DFT results

Task: estimate the DD-RSH-CAM result for Ni on Zn's site in zinc-blende ZnS in F-43m (remark: this method missed its lab check).
Answer: maximum stable charge state 0.00 e and lowest thermodynamically stable charge state -1 e